{"formula": "BGeNaO₄", "sg": "I4̄", "xc": "SevenNet-0 (machine-learned potential)", "lowest ω_opt(Γ) (< 0 if imaginary) [cm-1]": 148.0}
{"formula": "Br₄I₂K₂Te", "sg": "C2/m", "xc": "MACE-MPA-0 (machine-learned potential)", "lowest ω_opt(Γ) (< 0 if imaginary) [cm-1]": 20.60}
{"formula": "CrKSeTe", "sg": "R3m", "xc": "PBEsol", "lowest ω_opt(Γ) (< 0 if imaginary) [cm-1]": 95.21}
{"formula": "LaIn6", "sg": "P4/nbm", "xc": "PBEsol", "lowest ω_opt(Γ) (< 0 if imaginary) [cm-1]": 20.92}
{"formula": "CoCuSn₄ intermetallic", "sg": "R3̄m", "xc": "PBEsol", "lowest ω_opt(Γ) (< 0 if imaginary) [cm-1]": 73.51}
{"formula": "AlAsGaN", "sg": "Pmn2₁", "xc": "PET-MAD-S 1.6 (machine-learned potential)", "lowest ω_opt(Γ) (< 0 if imaginary) [cm-1]": 90.65}
{"formula": "WIr5Al4", "sg": "P4/mmm", "xc": "PET-OMat-S (machine-learned potential)", "lowest ω_opt(Γ) (< 0 if imaginary) [cm-1]": 58.00}
{"formula": "Ni₃Sn₂Sb (nickel tin antimonide)", "sg": "Cmcm", "xc": "PBEsol", "lowest ω_opt(Γ) (< 0 if imaginary) [cm-1]": 81.94}
{"formula": "Ta₅Cr intermetallic", "sg": "Cmmm", "xc": "PBEsol", "lowest ω_opt(Γ) (< 0 if imaginary) [cm-1]": 90.78}
{"formula": "Ta₄AlGe (tantalum aluminum germanide)", "sg": "I422", "xc": "PET-OMAD-S (machine-learned potential)", "lowest ω_opt(Γ) (< 0 if imaginary) [cm-1]": 92.02}
{"formula": "Ru₄RhAl₅ intermetallic", "sg": "P4/mmm", "xc": "PET-OMAD-S (machine-learned potential)", "lowest ω_opt(Γ) (< 0 if imaginary) [cm-1]": 81.75}
{"formula": "GePtTe", "sg": "Pca2₁", "xc": "PBEsol", "lowest ω_opt(Γ) (< 0 if imaginary) [cm-1]": 84.49}
{"formula": "Hf₃Zr₃GaSb₂ (hafnium zirconium gallium antimonide)", "sg": "P6̄2m", "xc": "PBEsol", "lowest ω_opt(Γ) (< 0 if imaginary) [cm-1]": 88.02}
{"formula": "PtNi₂Cu₃ intermetallic", "sg": "R3̄m", "xc": "EAM (force field)", "lowest ω_opt(Γ) (< 0 if imaginary) [cm-1]": 72.31}
{"formula": "Na2Li2IrO4", "sg": "C2/m", "xc": "MACE-MPA-0 (machine-learned potential)", "lowest ω_opt(Γ) (< 0 if imaginary) [cm-1]": 129.2}
{"formula": "Hf₂FeIn intermetallic", "sg": "P4/mmm", "xc": "PBEsol", "lowest ω_opt(Γ) (< 0 if imaginary) [cm-1]": 56.97}